DFT results

| crystal | symmetry | system | functional | remark | highest Γ-point phonon frequency [cm^-1] | experimental value |
|---|---|---|---|---|---|---|
| AsGa2AlSb4 | P-4m2 | - | DFT-LDA | without LO-TO splitting | 325 | - |
| fluorite TiO2 | Fm-3m | - | DFT (PBEsol) | without LO-TO splitting | 578 | TiO2 (rutile, P42/mnm): highest zone-centre phonon = 826 cm⁻¹ (single crystal, B2g mode) |
| In₃AlP₃As | P3m1 | at the lattice parameters of Ga₃AlP₃As | DFT (PBEsol) | without LO-TO splitting | 504 | - |
| CoAl3 | P4/mmm | - | DFT (PBE) | without LO-TO splitting | 307 | - |